V3Fe (Pm-3n) (-0.75% biaxial strain in the (001) plane) was studied in HSE06, where its calculated band gap equals 0.00 eV.
Sc2RuP (Amm2, #38) was studied in HSEsol, where its calculated band gap equals 0.00 eV.
Nb2Pb (I4/mmm, #139) was studied in HSE06, where its calculated band gap equals 0.00 eV.
Within HISS, CaPtCu2 (R3m, #160) is found to have a calculated band gap of 0.00 eV.
cubic indium nitride (+2% uniaxial strain parallel to [110]) was studied in HSE06, where its calculated band gap equals 0.39 eV. Experimentally, unstrained InN (zincblende, F-43m) has a band gap of 0.61 eV (direct).
ordered Mg0.5Cd0.5S (P4/mmm, #123) was studied in PBEsol (remark: doubtful: the gap is so narrow that the bands may be crossed or inverted), where its calculated band gap equals 0.06 eV.
Within HISS, MgLaZn2Ga (I-4m2, #119) is found to have a calculated band gap of 0.00 eV.
GeSbSe3 (R3m, #160) was studied in HSE06, where its calculated band gap equals 0.00 eV.